Computed values

formula	space group	functional	plasma energy ħω_p [eV]	root-mean-square Fermi velocity [×10⁵ m/s]	electrical resistivity times electron MFP [×10⁻¹⁶ Ω m²]	lowest Drude plasma frequency [eV]	Drude plasma energy (maximum over directions) [eV]	ρλ product along the best axis [×10⁻¹⁶ Ω m²]
MgScHf$_{2}$N$_{4}$	Imma	DFT-r2SCAN	4.96	8.54	17.2	4.63	5.17	16.1